Calculated properties

Crystal & System & Functional & Remark & ¹¹⁵In C_Q [MHz] & Quadrupolar asymmetry \\
\hline
InGaZnO$_4$ in a low-density amorphous state at 4.75 g/cm³ & In atom (bonded to 3 O and 1 H; to 4 O without the defect; 1.96 Å from the defect) at an O vacancy holding one H (charge -1; as H on metal; the missing O was bonded to 2 In and 1 Ga; nearest metals Ga at 1.9 Å, In at 2.0 Å, In at 3.1 Å, Zn at 3.1 Å and In at 3.8 Å) & DFT-r2SCAN & such values missed their lab check, which had only other elements; a learned potential made the glass; it may ionize in a larger cell; metals trap two of the electrons, and in HSE06 such forms are almost never as stable as charge +1 & 325 & 0.84 \\